[r2SCAN + SOC] monoclinic SrAgScS3 (P21/m, no. 11) (remark: The undoped crystal's own electrons and holes change the coefficient by 10 μV/K or more up to 10¹⁸ per cm³ at 900 K, and the second set's often at heavier doping and lower temperature too. Those values hang on the gap, and on giving electrons and holes the same relaxation time. r2SCAN usually makes a gap too narrow. HSE06 gives these bands a gap of 1.61 eV): intrinsic carrier concentration at 600 K = 5.3e+15 per cm³, intrinsic carrier concentration at 900 K = 2.5e+17 per cm³
[r2SCAN + SOC] orthorhombic CuInS2 (Pna21, no. 33) (remark: The undoped crystal's own electrons and holes change the coefficient by 10 μV/K or more up to 10¹⁹ per cm³ at 600 K and up to 10²⁰ at 900 K, and the second set's often at heavier doping and lower temperature too. Those values, of which some even have their sign reversed, hang on the gap, and on giving electrons and holes the same relaxation time. r2SCAN usually makes a gap too narrow. HSE06 gives these bands a gap of 1.21 eV): intrinsic carrier concentration at 300 K = 3.7e+15 per cm³, intrinsic carrier concentration at 600 K = 5.3e+17 per cm³, intrinsic carrier concentration at 900 K = 3.8e+18 per cm³